compound	symmetry	case	method	remark	result
sinoite (Si2N2O)	-	substitutional F on the O site adjacent to antisite O on the N sublattice, charge +1, spin 1/2, about C1 symmetry, nucleus: Si with 2 N at 1.71 Å and 1 O at 1.86 Å, with the most spin	r2SCAN on HSE06 geometries	this charge is never the stable one	atomic spin population (Voronoi partitioning) 0.557 electrons
GaP	-	antisite P on the Ga sublattice, charge -1, spin 1/2, about C3v symmetry, nucleus: P with 3 P at 2.29 to 2.30 Å, part of the defect and with the most spin	r2SCAN on HSE06 geometries	-	atomic spin population (Voronoi partitioning) 0.297 electrons
Si	-	Sn substitutional adjacent to an interstitial Co atom, charge +1, spin 1, about C2v symmetry, nucleus: Si with 4 Si at 2.35 to 2.36 Å, 4.48 Å from the atom with the most spin, mean of 2 alike	DD-PBE0 on HSE06 geometries	-	atomic spin population (Voronoi partitioning) 0.008 electrons
monoclinic HfO2	-	substitutional Te on the O site, charge -1, spin 1/2, on the O site with 3 Hf at a mean 2.08 Å, about C1 symmetry, nucleus: Hf with 7 O at 2.05 to 2.24 Å, 3.45 Å from the atom with the most spin	HSE06	-	atomic spin population (Voronoi partitioning) 0.011 electrons; d-projected spin magnetization within the atom's PAW sphere 0.010 electrons
ordered Hf0.5Zr0.5O2	Pc	substitutional F on the O site adjacent to substitutional N on the O site, polar orthorhombic phase, Hf and Zr in alternate (001) planes, charge -1, spin 1/2, on the O site with 1 Hf and 2 Zr at a mean 2.11 Å and the O site with 2 Hf and 2 Zr at a mean 2.19 Å, about C1 symmetry, nucleus: F with 2 Zr at 2.17 to 2.33 Å and 1 Hf at 2.25 Å, part of the defect, 2.17 Å from the atom with the most spin	PBEsol on HSE06 geometries	-	atomic spin population (Voronoi partitioning) 0.014 electrons
diamond (C)	-	W substitutional, charge +1, spin 1/2, about D2d symmetry, nucleus: C with 4 C at 1.52 to 1.55 Å, 3.94 Å from the atom with the most spin, mean of 8 alike	r2SCAN on HSE06 geometries	-	atomic spin population (Voronoi partitioning) 0.003 electrons
hexagonal La2O3	-	substitutional Ti on the La site, charge 0, spin 1/2, about Cs symmetry, nucleus: Ti with 4 O at 1.91 to 2.03 Å, part of the defect and with the most spin	DD-PBE0 on HSE06 geometries	-	atomic spin population (Voronoi partitioning) 0.900 electrons
InP	-	substitutional Si on the In site adjacent to an In vacancy, charge -1, spin 1/2, about C1 symmetry, nucleus: In with 4 P at 2.54 to 2.61 Å, 2.55 Å from the atom with the most spin	PBEsol on HSE06 geometries	-	atomic spin population (Voronoi partitioning) 0.008 electrons